- stannite Ag2ZnSnTe4: r2SCAN meta-GGA calculated E_gap 0.0 eV
- TaReS2Te2 (space group P-6m2): MS2 calculated E_gap 0.0 eV